Computed values

Within r2SCAN, α2-trititanium aluminide (600 K) is found to have a median mean free path of heat-carrying phonons of 13 nm, a v_median of heat-carrying phonons of 3.5 km/s and a median lifetime of heat-carrying phonons of 4.4 ps. Y4N2S3 (space group C2/m, monoclinic) (600 K) was studied in r2SCAN, where its median mean free path of heat-carrying phonons equals 26 nm, its v_median of heat-carrying phonons equals 3.0 km/s and its median lifetime of heat-carrying phonons equals 8.1 ps. MnBaO2Br (space group Cmcm, orthorhombic) (300 K) was studied in r2SCAN+U, where its median mean free path of heat-carrying phonons equals 13 nm, its v_median of heat-carrying phonons equals 2.5 km/s and its median lifetime of heat-carrying phonons equals 5.1 ps. V2PdBaO8 (space group P-3, trigonal) (600 K) was studied in r2SCAN, where its median mean free path of heat-carrying phonons equals 2.8 nm, its v_median of heat-carrying phonons equals 2.3 km/s and its median lifetime of heat-carrying phonons equals 1.5 ps.